Simulation summary

formula & symmetry & case & functional & remark & quadrupole coupling eQVzz/h of ⁸⁷Sr [MHz] & net spin on the atom (in its Voronoi cell) [electrons] \\
\hline
monoclinic ZrO2 & P21/c & Sr on Zr's site next to a vacancy of O, charge +1, spin 1/2, on the O site with 3 Zr at a mean 2.09 Å, about C1 symmetry, nucleus: Sr with 7 O at 2.29 to 3.01 Å, part of the defect, 4.24 Å from the atom with the most spin & PBEsol on HSE06 geometries & this charge is never the stable one & 109 & 0.006 \\
antiferrodistortive strontium titanium oxide & - & Tc atom occupying a Ti lattice site (TcTi), charge +2, spin 1/2, about C1 symmetry, nucleus: Sr with 12 O at 2.65 to 2.87 Å, 3.42 Å from the atom with the most spin & DD-PBE0 on HSE06 geometries & some of the distortion may be the host's own & 11.8 & 0.001 \\